Task: estimate the r2SCAN result for Ge-substituted Pca2₁ Hf0.5Zr0.5O2, 6.25% of cation sites ((111) film with εxx = εyy = +1% in the film plane, one Hf15Zr15Ge2O64 SQS supercell, all polar units switched together via the tetragonal phase) (remark: not checked against measurements; the tetragonal structure is distorted).
Answer: ferroelectric switching barrier 29.7 meV per formula unit, relative energy of the reversed state (initial state = 0, dopants not redistributed) 13.0 meV per formula unit and spontaneous polarisation along c, taken as half the switched charge 38.8 μC/cm²